Tl2TeSeO6F2 (space group Pm) by r²SCAN => atomic volume 17 Å3/atom
ordered Cd0.25Zn0.5Hg0.25Se0.25Te0.75 (space group Cm) by N12 => atomic volume 30 Å3/atom
ordered Si0.5Sn0.125Ge0.375 (space group P1) by r²SCAN => atomic volume 23 Å3/atom
Pd4CuIn3 (space group P4/mmm) by GGA-PBEsol => atomic volume 16 Å3/atom
Y2IrSi (space group Amm2), -1% uniaxial strain along [001] by HISS => atomic volume 22 Å3/atom
Cs3PS3 (space group R3m) by HSE06 => atomic volume 36 Å3/atom
TaAgAl2 (space group P4/mmm) by r²SCAN => atomic volume 16 Å3/atom
Ga2BN2P (space group Imm2) by PET-OMat-S (machine-learned potential) => atomic volume 12 Å3/atom